Computed values

Compound	Symmetry	Case	Theory	Remark	Result	measured
YSc2N3	P4/mmm, tetragonal	-	DFT-LDA	-	energy of formation -2.2 eV/atom	-
Hf3N2O3	Cmcm, orthorhombic	-2.25% uniaxial strain along [100]	PBE0@PBE	-	calculated smallest direct gap 5.635 eV	-
Lu4PdGe8	Pmm2	at 10 GPa	DFT-LDA	-	volume 17 Å³/atom	-
NaBaCePO6	F-43m, cubic	-	DFT-LDA	-	calculated band gap 1.4 eV	-
SnSiO4	P2, monoclinic	+2.4% biaxial strain in the (010) plane	HSE06 hybrid DFT	-	calculated band gap 3.9 eV	-
Ca2Mg2OF6	Pmmn, orthorhombic	+2% biaxial strain in the (001) plane	PW91	doubtful	hole mass (harmonic mean over directions) 8.878 m_e	-
4H-carborundum	-	-	DFT-LDA	-	calculated smallest direct gap 3.398 eV	SiC (3C, F-43m): smallest direct gap 6.0 eV (298 K)
Mo2ZrN3	P-3m1, trigonal	-	PET-MAD-S 1.6 (machine-learned potential)	-	volume 11 Å³/atom	-